{"compound": "ZnGa3ON3", "space_group": "P1", "system": "Mn on Zn's site, site 1a at 0.49 0.5 0.5", "method": "DFT-HSE06", "transition level above valence band (+2/+1) [eV]": 0.18, "transition level below conduction band (+2/+1) [eV]": 2.43, "transition level above valence band (+1/0) [eV]": 0.99, "transition level below conduction band (+1/0) [eV]": 1.62}
{"compound": "Tl₂Se₃", "space_group": "C2/c", "system": "(111̄) surface plane, outermost layer Tl, subsurface Tl and Se, from the bulk band edges", "method": "r²SCAN+rVV10", "ionization energy [eV]": 4.4}
{"compound": "bixbyite In₂O₃", "space_group": "Ia3̄", "system": "defect pair of substitutional molybdenum on the indium site and interstitial fluorine", "method": "DFT-HSE06", "remark": "shallow levels aren't counted", "lowest stable charge [e]": 0}
{"compound": "HgP2", "space_group": "Pna21", "system": "(010) surface, ending in P over Hg", "method": "DFT-r2SCAN", "filled surface states above valence top [eV]": 0.17, "empty surface states below conduction bottom [eV]": 0.98, "tensile surface stress averaged over directions [N/m]": -0.2}